{"compound": "Al3PBi2", "space_group": "P3m1", "method": "PET-OMAD-S (machine-learned potential)", "atomic volume [A^3/atom]": 27.6}
{"compound": "PtZrSe3Te", "space_group": "P3m1", "method": "r2SCAN+D3(BJ)", "atomic volume [A^3/atom]": 24.8}